Simulation summary

Ar(100) (Fm-3m)/InBO₃(10-14) (R-3c); r2SCAN+rVV10 with HSE06 band edges; valence band offset (Ar relative to InBO₃): -2.81 eV; conduction band offset (Ar relative to InBO₃): 2.84 eV
BaF₂(110) (Fm-3m)/LaGaO₃(001) (Pnma); r2SCAN+rVV10 with HSE06 band edges; valence band offset (BaF₂ relative to LaGaO₃): -2.85 eV; conduction band offset (BaF₂ relative to LaGaO₃): 0.484 eV
Si₂CN₄(100) (Aea2)/ZnAl₂S₄(100) (Fd-3m); r2SCAN+rVV10 with HSE06 band edges; valence band offset (Si₂CN₄ relative to ZnAl₂S₄): -0.205 eV; conduction band offset (Si₂CN₄ relative to ZnAl₂S₄): 2.15 eV
CaS(100) (Fm-3m)/BaZnOS(010) (Cmcm); r2SCAN+rVV10 with HSE06 band edges; valence band offset (CaS relative to BaZnOS): 0.311 eV; conduction band offset (CaS relative to BaZnOS): 0.328 eV
AlSb(110) (F-43m)/CuAlTe₂(110) (I-42d); r2SCAN+rVV10 with HSE06 band edges; valence band offset (AlSb relative to CuAlTe₂): 0.373 eV; conduction band offset (AlSb relative to CuAlTe₂): -0.184 eV
KBr(100) (Fm-3m)/BaSnO₃(100) (Pm-3m); r2SCAN+rVV10 with HSE06 band edges; valence band offset (KBr relative to BaSnO₃): -0.292 eV; conduction band offset (KBr relative to BaSnO₃): 2.64 eV
SrMg₂N₂(0001) (P-3m1)/As₂Te₃(001) (C2/m); r2SCAN+rVV10 with HSE06 band edges; valence band offset (SrMg₂N₂ relative to As₂Te₃): 0.0757 eV; conduction band offset (SrMg₂N₂ relative to As₂Te₃): 2.36 eV
Ta₂O₅(110) (C2/c)/MoO₃(100) (Pnma); r2SCAN+rVV10 with HSE06 band edges; valence band offset (Ta₂O₅ relative to MoO₃): 2.30 eV; conduction band offset (Ta₂O₅ relative to MoO₃): 3.78 eV
ScN(100) (Fm-3m)/Y₆WO₁₂(01-12) (R-3); r2SCAN+rVV10 with HSE06 band edges; valence band offset (ScN relative to Y₆WO₁₂): 2.59 eV; conduction band offset (ScN relative to Y₆WO₁₂): -0.900 eV
Ba₂MgWO₆(110) (Fm-3m)/SiGe(110) (F-43m); r2SCAN+rVV10 with HSE06 band edges; valence band offset (Ba₂MgWO₆ relative to SiGe): -3.91 eV; conduction band offset (Ba₂MgWO₆ relative to SiGe): -0.631 eV
P-3m1 La2O3(0001) on P21/m PbTi3O7(001); r2SCAN+rVV10 with HSE06 band edges; valence band offset (La₂O₃ relative to PbTi₃O₇): -0.457 eV; conduction band offset (La₂O₃ relative to PbTi₃O₇): 1.53 eV
BaSnO₃(100) (Pm-3m)/Sr₂Ta₂O₇(010) (Cmcm), lattice match 2; r2SCAN+rVV10 with HSE06 band edges; valence band offset (BaSnO₃ relative to Sr₂Ta₂O₇): 1.16 eV; conduction band offset (BaSnO₃ relative to Sr₂Ta₂O₇): -0.613 eV